First-principles data

[r2SCAN] berlinite aluminum orthophosphate in P3₂21, no. 154: calculated band gap = 6.2 eV; vs measured: AlPO4 (phase not stated): optical gap 8.1 eV
[LDA (VWN)] TaPtSe4 in C2/m, at 4 GPa: density of states within about 0.2 eV of the Fermi level = 0.573 states/eV per atom
[PBE] rhombohedral GaLaO₃ in R-3c, no. 167, +1.2% isotropic strain within the (0001) plane: energy relative to the unstrained cell = 3.685 meV/atom, mean in-plane stress, positive in tension = 4.008 GPa
[LDA] WMoS₂Te₂ in P-6m2, no. 187, +0.8% isotropic strain within the (10-10) plane: volume = 20 Å³/atom
[optB86b-vdW] rock-salt indium monoselenide in Fm-3m, no. 225: density of states within about 0.2 eV of the Fermi level = 0.502 states/eV per atom, mean Fermi velocity = 8.397 10⁵ m/s, energy relative to the R3m structure = 28.07 meV/atom
[PBEsol] NaLaZr₂O₆ in P4/mmm, no. 123: shear modulus (Hill average) = 77.40 GPa, Young's modulus (Hill average) = 201.2 GPa, elastic constant C11 = 310.4 GPa, elastic constant C12 = 65.88 GPa, elastic constant C13 = 106.0 GPa
[PBEsol] ScAl₂N₃ in Immm, no. 71: static permittivity = 35
[PET-MAD-S 1.6 (machine-learned potential)] CGeSi₄ in Imm2, no. 44: bulk modulus = 111 GPa
[MACE-MPA-0 (machine-learned potential)] NbIrCo₂ in P4/mmm, no. 123 (remark: without LO-TO splitting): top optical phonon = 216 cm-1
[PBE] InLiO in P4/mmm, no. 123: volume = 14 Å³/atom
[LDA] EuGe2 in P6/mmm, +2% biaxial strain in the (0001) plane: volume = 22 Å³/atom
[PBEsol] NbP in I41md, +1.5% uniaxial strain along [001]: energy relative to the unstrained cell = 1.476 meV/atom, uniaxial stress, positive in tension = 2.257 GPa
[PBEsol] Ag3Cd in Pnnm, -0.5% biaxial strain in the (100) plane: lattice constant a = 5.007 Å, lattice constant b = 9.418 Å, lattice constant c = 2.928 Å, density = 10.49 g/cm³, mean distance to the nearest neighbour = 2.883 Å, shortest distance from Ag to its first shell of neighbours = 2.881 Å
[PBE0] GaAlSb₂ in P-4m2, no. 115 (remark: doubtful: the step to a band edge, which was taken from another method's bands, may not hold here): calculated smallest direct gap = 1.602 eV
[PBE] LaScO3 in P3m1 (remark: doubtful: it includes the strain energy of another functional's geometry): energy of formation = -3.3 eV/atom
[PBEsol] Sr2RuSnO6 in C2/m, +4.5% shear strain between [010] and [001]: density of states within about 0.2 eV of the Fermi level = 0.494 states/eV per atom, spin polarisation near the Fermi level = -99.53 %, largest spin moment on one atom = 1.375 μB, energy relative to the unstrained cell = 3.976 meV/atom, shear stress = 2.325 GPa